Simulation summary

Within HSE06-D3(BJ)//r²SCAN+rVV10, the reaction [C2H3O2]* + MoF6 → F* + [C2H3O2]MoF5 at a full inhibitor layer of acetic acid (bound by AcOH + NH2* → C2H3O2* + NH3; 4.3 per nm²), less one molecule per cell, on a-Si3N4 with 4.3 NH2/nm² and 4.3 NH/nm² (1.16 nm² surface unit cell) (remark: not checked against measurements; a higher saddle may lie on the way; an unconfirmed saddle; its edge-sharing tetrahedra may be unusually reactive; its electronic state is in doubt; one patch of a glass that a learned potential made; the slab has a lower form) is found to have an ETS − E(separated reactants) of 0.84 eV and an Ea from the adsorbed state of 1.54 eV.
Within RPBE//r²SCAN+rVV10, the reaction HfCp2Cl2 → Hf(C5H5)2Cl* + Cl* (HfCp2Cl2 = dichlorobis(cyclopentadienyl)hafnium) on bare Ru(0001) surface (1.01 nm² surface unit cell) (remark: r2SCAN+rVV10 missed its lab check on barriers; a higher saddle may lie on the way; other bonds change too) is found to have an ETS − E(separated reactants) of 1.14 eV and a largest barrier from any local minimum along the path of 0.04 eV.
Within ωB97M-V//r²SCAN+rVV10, the reaction [C2H3O2]* + Mo(CO)6 → [C2H3O2]Mo(CO)5* + CO at a full inhibitor layer of acetic acid (bound by AcOH + OH* → C2H3O2* + H2O; 3.4 per nm²) on amorphous SiO2 with 4.1 OH per nm² (1.45 nm² cell) (remark: not checked against measurements; from a constrained structure, not a true saddle; one patch of a glass that a learned potential made; the slab has a lower form) is found to have an ETS − E(separated reactants) of 0.68 eV and an Ea from the adsorbed state of 1.43 eV.
Within rev-vdW-DF2//r²SCAN+rVV10, the reaction Ru(tmm)(CO)3 → Ru(tmm)(CO)2* + CO (Ru(tmm)(CO)3 = tricarbonyl(trimethylenemethane)ruthenium) at a full inhibitor layer of aniline (bound by aniline + OH* → C6H6N* + H2O; 2.3 per nm²), less one molecule per cell, on hydroxylated ZrO2(-111) in the monoclinic phase, with 4.5 bridging OH/nm² (1.33 nm² surface unit cell) (remark: not checked against measurements; an unconfirmed saddle) is found to have an ETS − E(separated reactants) of 1.06 eV, an Ea from the adsorbed state of 1.86 eV and a ΔE‡ shift of the TS level by the inhibitor (inhibited − uninhibited, best site on each) of 0.14 eV.
The reaction Mo(PhEt)2 → Mo(PhEt)* + PhEt* (Mo(PhEt)2 = bis(ethylbenzene)molybdenum) at a full inhibitor layer of trimethoxy(propyl)silane (bound by Si(nPr)(OMe)3 → SiC5H13O2* + CH3O*; 1.7 per nm²), less one molecule per cell, on TiN (100), bare (1.78 nm² surface unit cell) was studied in r²SCAN+rVV10 (remark: not checked against measurements; a spectator ligand has slipped on or left its metal; an unconfirmed saddle; its electronic state is in doubt), where its ETS − E(separated reactants) equals 1.10 eV, its Ea from the adsorbed state equals 2.08 eV and its ΔE‡ shift of the TS level by the inhibitor (inhibited − uninhibited, best site on each) equals 1.12 eV.
Within optB88-vdW//r²SCAN+rVV10, the reaction Ta(NMe2)5 → Ta(NMe2)4* + NMe2* (Ta(NMe2)5 = pentakis(dimethylamido)tantalum) at a full inhibitor layer of (dimethylamino)trimethylsilane (bound by SiMe3(NMe2) → SiC5H14N* + ½ H2; 2.0 per nm²) on bare W(110) surface (1.48 nm² surface unit cell) (remark: not checked against measurements; the inhibitors move aside, over an unknown barrier) is found to have an ETS − E(separated reactants) of 1.98 eV, an Ea from the adsorbed state of 2.83 eV and a ΔE‡ shift of the TS level by the inhibitor (inhibited − uninhibited, best site on each) of 3.93 eV.
Within optB88-vdW//r²SCAN+rVV10, the reaction O-H* + MoO2Cl2 → O-MoO2Cl* + HCl at a full inhibitor layer of HCOOH (bound by HCOOH + OH* → CHO2* + H2O; 4.5 per nm²) on amorphous Al2O3 with 7.2 OH per nm² (1.11 nm² cell) (remark: not checked against measurements; an unconfirmed saddle; one patch of a glass that a learned potential made; the slab has a lower form) is found to have an ETS − E(separated reactants) of 0.75 eV and an Ea from the adsorbed state of 1.82 eV.
The reaction O-H* + Hf(MeCp)2Me2 → O-Hf(MeCp)Me2* + MeCpH (Hf(MeCp)2Me2 = dimethylbis(methylcyclopentadienyl)hafnium) at a full inhibitor layer of acetic acid (bound by AcOH + OH* → C2H3O2* + H2O; 6.7 per nm²), less one molecule per cell, on a-HfO2 with a surface OH coverage of 6.7 per nm² (1.19 nm² surface unit cell) was studied in r²SCAN+rVV10 (remark: not checked against measurements; a higher saddle may lie on the way; a surface atom is drawn up, over an unknown barrier; from a constrained structure, not a true saddle; one patch of a glass that a learned potential made; the true top may be higher), where its ETS − E(separated reactants) equals 1.56 eV, its Ea from the adsorbed state equals 2.37 eV and its ΔE‡ shift of the TS level by the inhibitor (inhibited − uninhibited, best site on each) equals 1.61 eV.
Within r²SCAN on r²SCAN+rVV10 geometries, the reaction Si-N + H2 → Si-H + H-N of one molecule with one Si-N bond in non-crystalline Si2N2O (single representative site, d(Si–N) = 1.69 Å, attacked Si coordination: 1 O + 3 N, leaving N coordination: 3 Si, ∠Si–N–Si = 90° and 156° to the breaking bond) (remark: barely checked against measurements; a learned potential made the glass; probably about 0.2 eV too low, to judge by coupled cluster on molecules; the attacked bond doesn't fully break) is found to have a reaction barrier measured from the free molecule and the empty glass of 2.94 eV and an Ea (from the molecule's lowest state next to the bond) of 2.51 eV.
The reaction HfCp2Cl2 → Hf(C5H5)2Cl* + Cl* (HfCp2Cl2 = dichlorobis(cyclopentadienyl)hafnium) on clean C54-TiSi2(001) (1.57 nm² surface unit cell) was studied in rev-vdW-DF2//r²SCAN+rVV10 (remark: r2SCAN+rVV10 missed its lab check on barriers; the slab has a lower form), where its ETS − E(separated reactants) equals -1.77 eV.
The reaction AsH3(g) → AsH2* + H* (dissociative adsorption; AsH2 goes to the Si atom and H to the P atom) at the two atoms of one dimer (bare Si and bare P) on clean Si(001) 2×1 (surface cell area 2.36 nm²) was studied in RPBE//r²SCAN+rVV10 (remark: r2SCAN+rVV10 missed its lab check on barriers), where its saddle-point energy relative to the separated reactants equals 0.48 eV and its reverse barrier equals 1.60 eV.
The reaction [C4H10N]* + MoCl5 → Cl* + [C4H10N]MoCl4* at a full inhibitor layer of butylamine (bound by BuNH2 → C4H10N* + ½ H2; 5.9 per nm²), less one molecule per cell, on bare Mo(110) surface (1.54 nm² surface unit cell) was studied in optB88-vdW//r²SCAN+rVV10 (remark: not checked against measurements; the top may be a constrained point on the way into the layer), where its ETS − E(separated reactants) equals -1.25 eV.